## orthorhombic ZnAl2GeN4 (space group Pmn21)
HSE06 hybrid DFT results
calculated smallest direct gap: 4.40 eV
calculated E_gap with SO coupling: 4.40 eV

## rhombohedral Sc3Fe8Al (space group R3m)
r2SCAN meta-GGA results
remark: the magnetic order is undecided
maximum local moment m_max: 2.59 Bohr magnetons
magnetization: 0.00 T
absolute spin polarisation at the Fermi level: 0.00 %
E(lowest non-FM order) − E(FM): -1 meV per magnetic atom

## KNiTiS3 (space group P21/m), (001) surface
r2SCAN meta-GGA results
ionization potential: 5.22 eV

## orthorhombic Fe4Ni (space group Fmmm)
r2SCAN meta-GGA results
calculated E_gap: 0.00 eV

## (111) orthorhombic ZrIr surface (space group Cmcm)
r2SCAN meta-GGA results
surface formation energy: 1.86 J/m2

## triclinic CuNbO3F (space group P-1)
r2SCAN+U results
bulk modulus B_0: 94 GPa

## Cd3Zn2TeSe4 (space group P1)
HSE06+D3 results
average volume per atom: 26.3 Å³/atom

## In2GeSe (space group I-42d)
HSE06 hybrid DFT results
calculated smallest direct gap: 0.42 eV